DD-PBE0 on HSE06 geometries run on Si-I, Al_Si–In_Si, charge -1, spin 1/2, about C3v symmetry, nucleus: In with 3 Si at 2.52 Å and 1 Al at 2.71 Å, part of the defect, 2.71 Å from the atom with the most spin finished: net spin on the atom (in its Voronoi cell) = 0.232 electrons
r²SCAN on HSE06 geometries run on 3C-CSi, N_C–Va_Si, 3C polytype, charge 0, spin 3/2, about C3v symmetry, nucleus: Si with 4 C at 1.88 to 1.89 Å, 4.61 Å from the atom with the most spin, mean of 6 alike (remark: a state with opposed spins is lower; not HSE06's ground state) finished: net spin on the atom (in its Voronoi cell) = 0.007 electrons